Simulation summary

LAK on r²SCAN geometries run on amorphous InGaZnO4 generated with a cooling rate of 270 K/ps, Zn atom (bonded to 6 O at 1.96 to 2.44 Å), quenched sample no. 7, free of defects (remark: such values missed their lab check; a learned potential made the glass) finished: electric quadrupole interaction constant C_Q(⁶⁷Zn) = -19.5 MHz